| compound | symmetry | system | method | remark | result | expt. |
|---|---|---|---|---|---|---|
| surface reaction PH₂_ads → PH_ads + H_ads on CoSi(100), Co/Si termination | - | - | harmonic transition-state theory on optB88-vdW//rev-vdW-DF2 | the same calculation in rev-vdW-DF2 missed its lab check on barriers | log10 of the forward rate constant in s⁻¹ (200 °C) 10.3; log10 of the forward rate constant in s⁻¹ (300 °C) 10.8; log10 of the forward rate constant in s⁻¹ (400 °C) 11.2; log10 of the backward rate constant in s⁻¹ (300 °C, per site at unit coverages) 9.9 | - |
| TiNi₂Cu | Pmmn | a < b setting | DFT-r2SCAN | not checked against measurements | Fermi surface area summed over both spins 26.0 Å⁻²; mean Fermi velocity 4.28 ×10⁵ m/s; density of states at the Fermi level 0.503 states/(eV atom) | - |
| bare TiO₂ anatase (001) surface | - | - | r2SCAN ΔSCF on r2SCAN+rVV10 geometries | the real surface's full reconstruction is left out; the substrate's Ti line converged slowly; its calibration, in a metal, may not carry over | core-level Ti 2p3/2 binding energy (interior line, about 4 Å deep, from the vacuum level, calibrated to one measured line) 462.88 eV | - |
| amorphous SiO₂ with 4.1×10¹⁴ OH/cm² | - | reaction [C2H3O2]* + Ti(NMe2)4 → NMe2* + [C2H3O2]Ti(NMe2)3 (Ti(NMe2)4 = tetrakis(dimethylamido)titanium) at a full inhibitor layer of acetic acid (bound by AcOH + OH* → C2H3O2* + H2O; 3.4 per nm²), 1.45 nm² supercell | HSE06-D3(BJ)//r2SCAN+rVV10 | not checked against measurements; one patch of a glass that a learned potential made; the separated products may be too high; the slab has a lower form | reaction energy (from the separated reactants to the separated products) -0.56 eV | - |
| the reaction CH2CHCHC* → CHCHCHC* + H* on Si-terminated TiSi(210) (axes b < c < a) | - | - | rev-vdW-DF2 | this method missed its lab check | activation barrier from the adsorbed reactant 0.71 eV | - |
| low-k organosilicate glass (SiCOH) with a 1:3 CH3:Si ratio (Si₃₀C₁₀O₅₅H₃₀ supercell) | - | reaction Si-CH3 + HCl → Si-Cl + CH4 of one molecule with one Si-CH3 bond, attack on Si bonded to 3 O and 1 C, cleaving one 1.84 Å bond to C that carries 3 H and 1 Si, at 111°, 111° and 111° to that bond, site chosen for low product energy | r2SCAN on r2SCAN+rVV10 geometries | the same calculation in r2SCAN+rVV10 missed its lab check on reaction energies; the glass is a bond-switching model | reaction energy (from the free gas and the empty glass, with the by-product removed to the gas, negative if favourable) -1.04 eV | - |
| shorted parallel-plate capacitor made of (0001)-oriented WZ GaN and (111)-oriented, titanium-terminated TiN electrodes | - | MFM stack with abrupt interfaces, single-domain FE of 8 cation layers, rock-salt-phase TiN strained to the FE lattice | RPBE on r2SCAN+rVV10 geometries | the same calculation in r2SCAN+rVV10 missed its lab check; the electrode is strained by up to 6.6%; carriers spilled into the film in r2SCAN+rVV10, so barriers and fields reflect a pinned band edge, not the interface; includes any change in the interface's bonding | change in the electron barrier on polarization switching (pointing away from the electrode minus toward it) -0.67 eV | - |
| a-InGaZnO₄ | - | O atom (bonded to 1 In and 2 Ga; 2.55 Å from the defect) at an O vacancy holding one H (charge -1; as H on metal; the missing O was bonded to 3 In and 1 Ga; nearest metals In at 1.6 Å, In at 1.8 Å, In at 2.2 Å, Zn at 3.5 Å and Ga at 3.6 Å) | LAK on r2SCAN geometries | such values missed their lab check; a learned potential made the glass; metals trap two of the electrons, and in HSE06 such forms are almost never as stable as charge +1; the sign means little, as η is near 1 | quadrupole coupling C_Q of ¹⁷O 4.41 MHz | - |
| orthorhombic HfO2(100) on amorphous SiO2 | - | O atom (bonded to 1 Si at 1.66 Å and 2 Hf at 2.06 to 2.32 Å; 2.9 Å from the defect's centre; 0.2 Å into the amorphous SiO2 from the interface) at interstitial O (charge -2; 0.6 Å into the amorphous SiO2 from the interface) in a stack | r2SCAN ΔSCF on HSE06 geometries | atoms' shifts narrowly missed their lab check; one small model of the interface | core-level O 1s binding-energy shift (relative to the same atom without the defect) -0.54 eV | - |
| the reaction cyclo[CH2CH2CHCHCH]* → CpH* + H* on Al/Ni-terminated NiAl(110) | - | - | harmonic transition-state theory on rev-vdW-DF2 | this method missed its lab check on barriers | log10 of the forward rate constant in s⁻¹ (200 °C) 8.1; log10 of the forward rate constant in s⁻¹ (300 °C) 9.1; log10 of the forward rate constant in s⁻¹ (400 °C) 9.8; log10 of the backward rate constant in s⁻¹ (300 °C, per site at unit coverages) 8.1 | - |
| ruthenium | P6₃/mmc | (20-23) surface, miscut from (10-11), no reconstruction, short first interlayer spacing on the terrace, lowest-energy step-edge termination (PBEsol), minimum coordination number 7 at Ru | LDA on rescaled PBEsol geometries | not checked against measurements | work function 5.08 eV | Ru (hcp, P63/mmc): work function = 4.52 eV (photoelectric) |
| amorphous phase of In-Ga-Zn-O with 1:3:6 cation stoichiometry | - | Zn atom (bonded to 4 O; 3.17 Å from the defect) at interstitial H (charge +1; as a hydroxyl; nearest metals Zn at 2.4 Å, Zn at 2.5 Å, Zn at 2.6 Å, Zn at 2.8 Å and Zn at 2.9 Å) | DFT-r2SCAN | such values missed their lab check; a learned potential made the glass; includes a lasting rearrangement of the glass | quadrupole coupling C_Q of ⁶⁷Zn 31.7 MHz; field-gradient asymmetry η 0.56 | - |
| otherwise clean Si₀.₇₅Ge₀.₂₅(001)-(2×1) strained to the Si lattice constant (−1.0%) | - | reaction H* + H* → H2(g) (recombinative desorption) at the two atoms of one dimer (Ge-H and Ge-H), 2.36 nm² surface cell | rev-vdW-DF2//r2SCAN+rVV10 | not checked against measurements; one random arrangement of the alloy; other bonds change too; the surface rearranged as it relaxed | reaction energy (to the separated products) 0.90 eV; reaction energy (to the adsorbed products, before desorption) 0.83 eV; desorption energy of the gaseous product 0.07 eV | - |
| gaseous HfCl3(NiPr2)⁻ | - | doublet, anion of: trichloro(diisopropylamido)hafnium | ωB97X-D3(BJ) | - | zero-point energy 5.376 eV | - |
| extra Li atom in amorphous SiOₓ with x = 1.75 | - | +1 charge state, average over supercells | DFT-r2SCAN | the glass is a bond-switching model | net spin moment (at the transition state of migration) 0 μB; distance from Li to its nearest atom (at the transition state of migration) 1.90 Å; strain energy of the glass (at the transition state of migration) 0.70 eV | - |
| bixbyite In2O3 | Ia-3 | C on O's site next to F on O's site, in its lowest form at each charge | DFT-HSE06 | not checked against measurements | lowest principal value of the elastic dipole (positive if it expands the crystal) (charge -1, Fermi level at the valence band top) 10.2 eV; middle principal value of the elastic dipole (positive if it expands the crystal) (charge -1, Fermi level at the valence band top) 11.3 eV; highest principal value of the elastic dipole (positive if it expands the crystal) (charge -1, Fermi level at the valence band top) 13.5 eV | - |